Calculations on a vanadium-for-In substitution in wurtzite InN (P6_3mc, #186) (charge +2, no free-carrier scattering, 1e20 defects/cm³) with HSE06 (partly with r2SCAN force constants) + T-matrix and Boltzmann transport (remark: the same calculation in r2SCAN missed its lab check on dopants that give free carriers; the defect's scattering is probably a little low; the change in the bonds probably reaches beyond the atoms calculated; from a small supercell, whose images affect the defect strongly) yield an average rate of phonon scattering by defects at 0.5 THz of 0.014 ns⁻¹, an average rate of phonon scattering by defects at 1 THz of 0.23 ns⁻¹, an average rate of phonon scattering by defects at 1.5 THz of 1.4 ns⁻¹, an average rate of phonon scattering by defects at 2 THz of 5.4 ns⁻¹, an average rate of phonon scattering by defects at 3 THz of 45 ns⁻¹ and an average rate of phonon scattering by defects at 4 THz of 76 ns⁻¹.
With r2SCAN + T-matrix and Boltzmann transport, we obtain for a Mo-for-B substitution in zincblende BP (neutral, 1 unpaired electron, 1e20 defects/cm³) (remark: this method missed its lab check; leaves out scattering by the defect's spin or reorientation; rough, as its electronic state depends on the k-points) an average rate of phonon scattering by defects at 1.5 THz of 0.51 ns⁻¹, an average rate of phonon scattering by defects at 2 THz of 2.1 ns⁻¹, an average rate of phonon scattering by defects at 3 THz of 54 ns⁻¹, an average rate of phonon scattering by defects at 4 THz of 380 ns⁻¹, an average rate of phonon scattering by defects at 6 THz of 91 ns⁻¹ and an average rate of phonon scattering by defects at 8 THz of 160 ns⁻¹.